Computed values

RhPt2Ni2Al5 (P4/mmm), (110) surface, 4.2 Å film by r2SCAN → surface energy 1.6 J/m2
Mg6Pt2Ag (P-3m1), (10-10) surface, 15.9 Å film by PET-MAD-S 1.6 (machine-learned potential) → surface energy 1.1 J/m2
NiHf$_{3}$Ge$_{2}$ (No. 62), (100) surface, film 10.6 angstroms in thickness by MACE-MPA-0 (machine-learned potential) → surface energy 1.8 J/m2
Pb$_{2}$MgS$_{3}$ (No. 71), (100) surface, film 7.9 angstroms in thickness by MS1 (remark: doubtful: it includes the strain energy of another functional's geometry) → surface energy 0.4 J/m2
delafossite GaCuO$_{2}$ (No. 166), (10$\bar{1}$0) surface, film 6.9 angstroms in thickness by PBEsol → surface energy 1.8 J/m2
Cr$_{2}$FeSe$_{4}$ (No. 12), (010) surface, film 7.2 angstroms in thickness by HSE06 (remark: doubtful: it includes the strain energy of another functional's geometry) → surface energy 0.8 J/m2
SrN (No. 12), (010) surface, film 9.3 angstroms in thickness by MACE-MPA-0 (machine-learned potential) → surface energy 0.6 J/m2
Ga$_{2}$In$_{3}$As$_{2}$Sb$_{3}$ (No. 119), (100) surface, film 4.4 angstroms in thickness by SevenNet-0 (machine-learned potential) → surface energy 0.3 J/m2
MgBa$_{2}$S$_{2}$I$_{2}$ (No. 139), (100) surface, film 5.0 angstroms in thickness by PBEsol → surface energy 0.4 J/m2
GaS (No. 58), (010) surface, film 9.3 angstroms in thickness by AM05 (remark: doubtful: it includes the strain energy of another functional's geometry) → surface energy 1.0 J/m2
Pt$_{2}$CoW (No. 139), (100) surface, film 5.7 angstroms in thickness by HSE06 (remark: doubtful: it includes the strain energy of another functional's geometry) → surface energy 2.3 J/m2
IrAsTe (P21/c), (001) surface, 12.4 Å film by HSE06 (remark: doubtful: it includes the strain energy of another functional's geometry) → surface energy 1.0 J/m2